DFT results

According to DFT-r2SCAN, the (10-1) surface of Ge2TeS (P21/m) (ending in Te over Ge) has a Te surface-atom displacement along the outward normal, referenced to the slab center of -0.06 angstrom. At the r²SCAN with HSE06 band edges level, a substitutional K impurity at the Ba site (KBa) in Ba5SrO6 (No. 12) (4g site at (0, 0.34, 0)) (remark: further charges may be stable) shows a zero-phonon line for electron capture in charge state 0 of 2.99 eV, an E_rel (e⁻ capture at q = 0) of 0.66 eV, a mean energy of the phonons coupled to electron capture by a center of charge 0 of 34 meV, a lower bound on the electron–phonon coupling strength (Huang–Rhys S) for electron capture at defect charge 0 of 19.2, a configuration-coordinate crossing-point barrier for electron capture by the 0 charge state of 2.04 eV and a PL peak position for radiative electron capture by the 0 charge state of 2.32 eV. At the DFT-r2SCAN level, the (111) surface of Heusler Ni2MnSn (Fm-3m) (ending in Mn over Ni) shows a workfunction of 3.7 eV. According to DFT-r2SCAN, the (100) surface of Y6In2N (Fm-3m) (ending in Y4N over Y2In2) has a workfunction of 3.1 eV. According to DFT-HSE06, Ag vacancy in Ag3AuSeS (I213) (site 12b at 0.86 0 0.25) has a (0/1−) thermodynamic transition level above the valence band edge of 0.03 eV and a (0/1−) thermodynamic transition level below the conduction band edge of 0.97 eV. At the DFT-r2SCAN level, a K2MoO4(001) slab (No. 12) (terminated by 2 O over KMo, from the bulk band edges) shows an ionization potential (IP) of 7.3 eV. According to DFT-r2SCAN, a CrMnAs(001) slab (No. 129) (terminated by Mn over As) has a workfunction of 3.4 eV. At the r²SCAN with HSE06 band edges level, a substitutional Al impurity at the Ge site (AlGe) in Ba2ZnGe2O7 (No. 113) shows an emission linewidth at 300 K for electron capture by the 0 charge state of 0.64 eV.